Calculated properties

When Sc3Pt2Sn3 [P-62m, No. 189] is calculated with GGA-PBEsol, the bulk modulus K is 106 GPa.

We ran MACE-MPA-0 (machine-learned potential) on Ac2Cu2O2SeS [Imma, No. 74] and found that its bulk modulus K is 67 GPa.

We ran PET-OMat-S+D3(BJ) (machine-learned potential) on SiTeS [C2] and found that its bulk modulus K is 14 GPa.

We ran rVV10 on Zr2TiMoSe8 [C2/m] and found that its bulk modulus K is 39 GPa.

When MgZn2HgSeTe3 [Pm, No. 6] is calculated with MACE-MPA-0 (machine-learned potential), the bulk modulus K is 41 GPa.

We ran MACE-MPA-0 (machine-learned potential) on MgZn5O6 [C2/m, No. 12] and found that its bulk modulus K is 176 GPa.

We ran PET-OMat-S (machine-learned potential) on IrRhCoAl3 [P4mm, No. 99] and found that its bulk modulus K is 196 GPa.

We ran GGA-PBEsol on Ni3AuInBi [P3m1, No. 156] and found that its bulk modulus K is 141 GPa.

We ran r²SCAN on CrMoRu6 [P-6m2, No. 187] and found that its bulk modulus K is 318 GPa.

We ran SevenNet-l3i5 (machine-learned potential) on MnBeSe2 [P-4m2, No. 115] and found that its bulk modulus K is 70 GPa.

We ran GGA-PBEsol on MoNi5 [P-62m] and found that its bulk modulus K is 251 GPa.

We ran PET-MAD-S 1.6 (machine-learned potential) on Ta3W5 [Im-3m, No. 229] and found that its bulk modulus K is 197 GPa.

We ran MACE-MPA-0 (machine-learned potential) on Fe3CoPt2Ni6 [Pm, No. 6] and found that its bulk modulus K is 198 GPa.

We ran PET-MAD-S 1.6 (machine-learned potential) on Ti3AuAl2 [Cmmm] and found that its bulk modulus K is 129 GPa.

We ran MACE-MPA-0 (machine-learned potential) on RhNi2Zn3 [P4/mmm, No. 123] and found that its bulk modulus K is 145 GPa.

We ran HSE on Sc2InN3 [I4/mmm, No. 139] and found that its bulk modulus K is 207 GPa.

We ran GGA-PBEsol on MnFeAl [I4mm, No. 107] and found that its bulk modulus K is 192 GPa.

When Cs2Rb2Na4SeS3 [I4mm, No. 107] is calculated with MACE-MPA-0 (machine-learned potential), the bulk modulus K is 22 GPa.

When Cr12SnSi3 [Fm-3, No. 202] is calculated with GGA-PBEsol, the bulk modulus K is 249 GPa.

When MgLa2Zn4Si3 [P-4m2, No. 115] is calculated with GGA-PBEsol, the bulk modulus K is 84 GPa.

When MnFe2Ni2 [P4/mmm, No. 123] is calculated with MEAM (force field) (remark: doubtful: it relaxed to a cell whose proportions differ from the given one's by over 8%), the bulk modulus K is 168 GPa.

We ran MACE-MPA-0 (machine-learned potential) on Ti4TaN4 [I4/m, No. 87] and found that its bulk modulus K is 238 GPa.

We ran GGA-PBEsol on CsIO3 [Pmn21] and found that its bulk modulus K is 24 GPa.

We ran HSE on Mg4Te3S [Cm, No. 8] and found that its bulk modulus K is 41 GPa.